Computed values

We ran hybrid DFT (HSE06) on an O vacancy with one H 3.6 Å away (charge 0; as H on metal; the missing O was bonded to 2 In and 2 Zn; the metals nearest to the vacant site are In at 1.9 Å, In at 2.2 Å, Zn at 2.3 Å, Zn at 2.5 Å and In at 3.5 Å) in amorphous In-Ga-Zn oxide (In:Ga:Zn = 1:1:4) (remark: not checked against measurements; a learned potential made the glass; it may ionize in a larger cell) and found that its energy with respect to the mean of the two adjacent charge states (positive means this state is never stable) is 0.93 eV.
We ran hybrid DFT (HSE06) on an O vacancy holding one H (charge 0; as H on metal; the missing O was bonded to 1 Ga and 2 Zn; nearest metals Zn at 1.8 Å, Zn at 2.1 Å, Zn at 2.7 Å, Ga at 2.7 Å and Zn at 2.8 Å) in amorphous Ga-Zn oxide (Ga:Zn = 1:5) (remark: not checked against measurements; a learned potential made the glass) and found that its energy with respect to the mean of the two adjacent charge states (positive means this state is never stable) is 1.07 eV.